First-principles data

Formula, Space group, Functional, Remark, Mean atomic volume [Å3/atom]
CaPbTe2, "R-3m, rhombohedral", GGA-PBEsol, -, 32.6
Au6Ag, "P4/mmm, tetragonal", r2SCAN meta-GGA, -, 18.8
lead diselenide, "Pnnm, orthorhombic", sX-LDA, -, 30.5
Sr2IrRhIn4, Amm2, vdW-DF2, doubtful: it relaxed to a cell whose proportions differ from the given one's by over 8%, 26.9